LAK ΔSCF on r2SCAN geometries run on amorphous InGaZnO4 with a low mass density of 5.53 g cm⁻³, metal with a share of the trapped electrons at interstitial H (charge -1; with two electrons trapped on metals) (remark: not checked against measurements; a learned potential made the glass; without the cell's charged background, about 0.2 eV higher per unit of positive charge; some sites may ionize in a larger cell; some sites aren't minima in HSE06; most sites include a lasting rearrangement of the glass; most sites are probably less stable than at charge +1) finished: site-averaged In 3d CLS (38 In sites, site BE minus mean In BE in the defect-free film) = -0.33 eV, In 3d XPS binding-energy shift from the element's average in the defect-free film (lowest of 38 sites occupied by In) = -0.86 eV, XPS binding-energy shift of In 3d from the indium average in the defect-free film (highest value among 38 sites where the probed atom is In) = 0.42 eV, mean In 3d core-level binding-energy shift over the 10 sites bonded to 3 O (relative to the In mean in the defect-free film) = -0.32 eV, mean In 3d core-level binding-energy shift over the 22 sites bonded to 4 O (relative to the In mean in the defect-free film) = -0.35 eV, mean In 3d core-level binding-energy shift over the 5 sites bonded to 5 O (relative to the In mean in the defect-free film) = -0.29 eV
r2SCAN ΔSCF run on amorphous mixed oxide of indium, gallium and zinc in the atomic proportions 5:1:6, In atom (with a share of the trapped electrons; neighbours O at 2.08, 2.16, 2.27 and 2.30 Å; nearest metal Ga at 2.85 Å; 1.77 Å from the defect) at an O vacancy (charge 0; the missing O was bonded to 1 In, 1 Ga and 2 Zn; nearest metals Ga at 1.7 Å, In at 1.8 Å, Zn at 1.9 Å, Zn at 2.8 Å and Zn at 2.9 Å) (remark: not checked against measurements; a learned potential made the glass) finished: In 3d BE shift vs. mean In BE of the defect-free film = -0.73 eV
HSE06 ΔSCF on r2SCAN geometries run on amorphous mixed oxide of indium, gallium and zinc in the atomic proportions 4:1:1, In atom (with a share of the trapped electrons; neighbours O at 2.06, 2.20, 2.25 and 2.38 Å; nearest metal In at 2.92 Å; 1.62 Å from the defect) at an O vacancy holding one H (charge -1; as H on metal; the missing O was bonded to 3 In and 1 Ga; nearest metals In at 1.6 Å, In at 1.7 Å, In at 2.5 Å, In at 3.3 Å and In at 3.4 Å) (remark: not checked against measurements; a learned potential made the glass; it may ionize in a larger cell; metals trap two of the electrons, and in HSE06 such forms are almost never as stable as charge +1; without the cell's charged background, about 0.2 eV higher per unit of positive charge) finished: In 3d BE shift vs. mean In BE of the defect-free film = -0.84 eV
LAK ΔSCF on r2SCAN geometries run on amorphous mixed oxide of indium, gallium and zinc in the atomic proportions 10:1:1, In atom (neighbours O at 2.03, 2.10, 2.19 and 2.31 Å; H at 1.85 Å; nearest metal Ga at 3.16 Å; 1.85 Å from the defect) at an O vacancy holding one H (charge +1; as H on metal; the missing O was bonded to 4 In; nearest metals In at 2.0 Å, In at 2.3 Å, In at 2.6 Å, In at 2.7 Å and Ga at 3.4 Å) (remark: not checked against measurements; a learned potential made the glass; without the cell's charged background, about 0.2 eV higher per unit of positive charge) finished: In 3d BE shift vs. mean In BE of the defect-free film = 0.22 eV
LAK ΔSCF on r2SCAN geometries run on amorphous mixed oxide of indium, gallium and zinc in the atomic proportions 4:2:3, nearest metal to an H on metal at an O vacancy holding one H (charge -1; with two electrons trapped on metals) (remark: not checked against measurements; a learned potential made the glass; without the cell's charged background, about 0.2 eV higher per unit of positive charge; most sites may ionize in a larger cell; some sites include a lasting rearrangement of the glass; most sites are probably less stable than at charge +1) finished: site-averaged In 3d CLS (5 In sites, site BE minus mean In BE in the defect-free film) = 0.14 eV, In 3d XPS binding-energy shift from the element's average in the defect-free film (lowest of 5 sites occupied by In) = -0.29 eV, XPS binding-energy shift of In 3d from the indium average in the defect-free film (highest value among 5 sites where the probed atom is In) = 0.51 eV
r2SCAN ΔSCF run on amorphous In-Zn oxide (In:Zn = 5:1), metal atom (of those within 4 Å) whose 1s level changes most at an O vacancy (charge +2) (remark: not checked against measurements; a learned potential made the glass; without the cell's charged background, about 0.2 eV higher per unit of positive charge; some sites aren't minima in HSE06; some sites include a lasting rearrangement of the glass) finished: site-averaged In 3d CLS (7 In sites, site BE minus mean In BE in the defect-free film) = 0.39 eV, In 3d XPS binding-energy shift from the element's average in the defect-free film (lowest of 7 sites occupied by In) = -0.08 eV, XPS binding-energy shift of In 3d from the indium average in the defect-free film (highest value among 7 sites where the probed atom is In) = 0.57 eV
r2SCAN ΔSCF run on amorphous In-Ga-Zn oxide (In:Ga:Zn = 2:2:1), In atom (with a share of the trapped electrons; neighbours O at 2.15, 2.15, 2.28, 2.40 and 2.59 Å; nearest metal In at 2.90 Å; 2.73 Å from the defect) at interstitial H (charge -1; as a hydroxyl; nearest metals In at 2.6 Å, In at 2.6 Å, In at 2.7 Å, Ga at 2.8 Å and In at 2.8 Å) (remark: not checked against measurements; a learned potential made the glass; it may ionize in a larger cell; metals trap two of the electrons, and in HSE06 such forms are almost never as stable as charge +1; without the cell's charged background, about 0.2 eV higher per unit of positive charge) finished: In 3d BE shift vs. mean In BE of the defect-free film = -0.88 eV
r2SCAN ΔSCF run on amorphous In-Ga-Zn oxide (In:Ga:Zn = 2:1:1), In atom (neighbours O at 2.04, 2.07, 2.07 and 2.12 Å; nearest metal Zn at 3.23 Å; 2.21 Å from the defect) at an O vacancy (charge +2; the missing O was bonded to 3 In and 1 Zn; nearest metals In at 2.2 Å, In at 2.6 Å, Zn at 2.7 Å, In at 2.7 Å and In at 3.3 Å) (remark: not checked against measurements; a learned potential made the glass; includes a lasting rearrangement of the glass; without the cell's charged background, about 0.2 eV higher per unit of positive charge) finished: In 3d BE shift vs. mean In BE of the defect-free film = 0.53 eV
LAK ΔSCF on r2SCAN geometries run on amorphous In-Ga oxide (In:Ga = 3:1), In atom (neighbours O at 2.17, 2.20, 2.23, 2.27, 2.30 and 2.39 Å; H at 1.97 Å; nearest metal In at 3.28 Å; 1.97 Å from the defect) at an O vacancy holding two H (charge 0; as two H on metals; the missing O was bonded to 3 In; nearest metals In at 1.9 Å, In at 2.1 Å, In at 2.1 Å, In at 3.7 Å and In at 3.7 Å) (remark: not checked against measurements; a learned potential made the glass) finished: In 3d BE shift vs. mean In BE of the defect-free film = 0.20 eV
r2SCAN ΔSCF run on amorphous In2O3, In atom (neighbours O at 2.13, 2.19, 2.20 and 2.23 Å; H at 1.76 Å; nearest metal In at 3.26 Å; 1.76 Å from the defect) at an O vacancy holding one H (charge -1; as H on metal; the missing O was bonded to 3 In; nearest metals In at 2.1 Å, In at 2.4 Å, In at 2.5 Å, In at 3.2 Å and In at 3.6 Å) (remark: not checked against measurements; a learned potential made the glass; it may ionize in a larger cell; metals trap two of the electrons, and in HSE06 such forms are almost never as stable as charge +1; includes a lasting rearrangement of the glass; without the cell's charged background, about 0.2 eV higher per unit of positive charge) finished: In 3d BE shift vs. mean In BE of the defect-free film = 0.21 eV
LAK ΔSCF on r2SCAN geometries run on indium zinc oxide (amorphous, 1 In per 1 Zn), In atom (with a share of the trapped electrons; neighbours O at 2.14, 2.17, 2.28, 2.28 and 2.43 Å; nearest metal Zn at 2.78 Å; 1.8 Å from the defect) at an O vacancy (charge 0; the missing O was bonded to 2 In and 1 Zn; nearest metals In at 1.7 Å, Zn at 1.7 Å, In at 1.8 Å, Zn at 3.4 Å and Zn at 3.5 Å) (remark: not checked against measurements; a learned potential made the glass) finished: In 3d BE shift vs. mean In BE of the defect-free film = -0.05 eV
r2SCAN ΔSCF run on indium gallium oxide (amorphous, 2 In per 1 Ga), In atom (with a share of the trapped electrons; neighbours O at 2.16, 2.16, 2.22 and 2.24 Å; nearest metal Ga at 2.92 Å; 2.13 Å from the defect) at an O vacancy (charge 0; the missing O was bonded to 1 In and 2 Ga; nearest metals Ga at 2.0 Å, In at 2.1 Å, Ga at 2.3 Å, In at 2.4 Å and In at 3.2 Å) (remark: not checked against measurements; a learned potential made the glass) finished: In 3d BE shift vs. mean In BE of the defect-free film = -0.24 eV
r2SCAN ΔSCF run on amorphous mixed oxide of indium, gallium and zinc in the atomic proportions 3:1:2, In atom (with a share of the trapped electrons; neighbours O at 2.08, 2.09, 2.14 and 2.14 Å; H at 1.98 Å; nearest metal Zn at 3.11 Å; 1.98 Å from the defect) at an O vacancy holding one H (charge -1; as H on metal; the missing O was bonded to 3 In and 1 Zn; nearest metals In at 1.7 Å, In at 2.1 Å, In at 2.5 Å, In at 2.7 Å and Zn at 3.7 Å) (remark: not checked against measurements; a learned potential made the glass; it may ionize in a larger cell; metals trap two of the electrons, and in HSE06 such forms are almost never as stable as charge +1; without the cell's charged background, about 0.2 eV higher per unit of positive charge) finished: In 3d BE shift vs. mean In BE of the defect-free film = -0.42 eV
LAK ΔSCF on r2SCAN geometries run on amorphous In-Ga oxide (In:Ga = 1:1), In atom (with a share of the trapped electrons; neighbours O at 2.11, 2.20, 2.27 and 2.41 Å; nearest metal In at 2.93 Å; 3.32 Å from the defect) at interstitial H (charge -1; as a hydroxyl; nearest metals Ga at 2.5 Å, In at 2.6 Å, Ga at 2.8 Å, In at 3.2 Å and In at 3.3 Å) (remark: not checked against measurements; a learned potential made the glass; metals trap two of the electrons, and in HSE06 such forms are almost never as stable as charge +1; without the cell's charged background, about 0.2 eV higher per unit of positive charge) finished: In 3d BE shift vs. mean In BE of the defect-free film = -0.30 eV
r2SCAN ΔSCF run on amorphous mixed oxide of indium, gallium and zinc in the atomic proportions 1:2:1, In atom (with a share of the trapped electrons; neighbours O at 2.12, 2.17, 2.26 and 2.28 Å; nearest metal Ga at 2.64 Å; 1.74 Å from the defect) at an O vacancy (charge 0; the missing O was bonded to 1 In and 2 Ga; nearest metals Ga at 1.4 Å, In at 1.7 Å, Ga at 2.9 Å, Zn at 3.3 Å and Ga at 3.4 Å) (remark: not checked against measurements; a learned potential made the glass) finished: In 3d BE shift vs. mean In BE of the defect-free film = -0.54 eV
r2SCAN ΔSCF run on amorphous mixed oxide of indium, gallium and zinc in the atomic proportions 1:1:2, In atom (neighbours O at 2.15, 2.20, 2.20, 2.21, 2.22 and 2.54 Å; nearest metal Zn at 3.08 Å), defect-free, quenched sample 6 (remark: not checked against measurements; a learned potential made the glass) finished: In 3d BE shift vs. mean In BE of the defect-free film = 0.16 eV
HSE06 ΔSCF run on Al2O3 on In3GaZn2O8 (both amorphous), In atom (bonded to 5 O at 2.05 to 2.40 Å; 3.2 Å from the defect's centre; 5.5 Å into the amorphous In3GaZn2O8 from the interface) at an O vacancy (charge +2; 2.8 Å into the amorphous In3GaZn2O8 from the interface) in a stack (remark: atoms' shifts narrowly missed their lab check; one small model of the interface; includes a wider rearrangement of the stack; atoms move off their sites) finished: In 3d core-level shift with respect to the mean binding energy in the interior of a-In3GaZn2O8 without the defect = 0.54 eV
LAK ΔSCF on r2SCAN geometries run on amorphous In-Zn oxide (In:Zn = 1:3), In atom (with a share of the trapped electrons; neighbours O at 2.20, 2.21, 2.23, 2.26 and 2.39 Å; nearest metal Zn at 2.88 Å; 1.75 Å from the defect) at an O vacancy (charge 0; the missing O was bonded to 2 In and 2 Zn; nearest metals In at 1.7 Å, Zn at 2.3 Å, In at 2.5 Å, Zn at 2.6 Å and Zn at 3.1 Å) (remark: not checked against measurements; a learned potential made the glass; it may ionize in a larger cell; includes a lasting rearrangement of the glass) finished: In 3d BE shift vs. mean In BE of the defect-free film = -0.61 eV
HSE06 ΔSCF on r2SCAN geometries run on amorphous mixed oxide of indium, gallium and zinc in the atomic proportions 3:1:1, In atom (with a share of the trapped electrons; neighbours O at 2.08, 2.14, 2.23 and 2.28 Å; nearest metal In at 2.76 Å; 2.11 Å from the defect) at an O vacancy holding one H (charge -1; as H on metal; the missing O was bonded to 2 In and 1 Zn; nearest metals In at 1.6 Å, In at 2.1 Å, In at 2.2 Å, Zn at 2.6 Å and Zn at 3.1 Å) (remark: not checked against measurements; a learned potential made the glass; it may ionize in a larger cell; metals trap two of the electrons, and in HSE06 such forms are almost never as stable as charge +1; without the cell's charged background, about 0.2 eV higher per unit of positive charge) finished: In 3d BE shift vs. mean In BE of the defect-free film = -0.44 eV
LAK ΔSCF on r2SCAN geometries run on amorphous mixed oxide of indium, gallium and zinc in the atomic proportions 5:1:3, In atom (neighbours O at 2.04, 2.20, 2.21, 2.35 and 2.43 Å; H at 1.89 Å; nearest metal Zn at 3.18 Å; 1.89 Å from the defect) at an O vacancy holding one H (charge +1; as H on metal; the missing O was bonded to 3 In and 1 Zn; nearest metals Zn at 1.6 Å, In at 2.1 Å, In at 2.6 Å, Zn at 3.0 Å and In at 3.0 Å) (remark: not checked against measurements; a learned potential made the glass; without the cell's charged background, about 0.2 eV higher per unit of positive charge) finished: In 3d BE shift vs. mean In BE of the defect-free film = 0.20 eV
HSE06 ΔSCF on r2SCAN geometries run on indium gallium oxide (amorphous, 1 In per 2 Ga), In atom (neighbours O at 2.05, 2.05, 2.22, 2.27 and 2.27 Å; nearest metal Ga at 3.02 Å), defect-free, quenched sample 2 (remark: not checked against measurements; a learned potential made the glass) finished: In 3d BE shift vs. mean In BE of the defect-free film = 0.13 eV
r2SCAN ΔSCF run on amorphous mixed oxide of indium, gallium and zinc in the atomic proportions 2:1:2, In atom (with a share of the trapped electrons; neighbours O at 2.10, 2.14 and 2.14 Å; nearest metal Zn at 2.54 Å; 4.03 Å from the defect) at interstitial H (charge -1; as a hydroxyl; nearest metals Zn at 2.4 Å, In at 2.5 Å, Zn at 2.7 Å, Zn at 2.7 Å and In at 2.9 Å) (remark: not checked against measurements; a learned potential made the glass; metals trap two of the electrons, and in HSE06 such forms are almost never as stable as charge +1; includes a lasting rearrangement of the glass; without the cell's charged background, about 0.2 eV higher per unit of positive charge) finished: In 3d BE shift vs. mean In BE of the defect-free film = -0.52 eV